First-principles data

beta-gallium oxide, Be substitutional on Ga complexed with a Zr substitutional on Ga
functional: r2SCAN meta-GGA
transition level above valence band (+1/0): -0.02 eV

Cd2HgMgSe4 (space group I-42m), Fe substitutional on Mg
functional: r²SCAN+rVV10 with HSE06 band edges
transition level above valence band (+1/0): 0.96 eV
transition level below conduction band (+1/0): 0.65 eV

InSiO3 (space group P-31m), O monovacancy
functional: HSE06 hybrid DFT
remark: further charges may be stable
transition level above valence band (+2/0): 2.46 eV
transition level below conduction band (+2/0): 1.89 eV

InCd2AgS4 (space group I-42m), Cd-on-Ag antisite
functional: HSE06 hybrid DFT
transition level above valence band (+1/0): 1.74 eV
transition level below conduction band (+1/0): 0.03 eV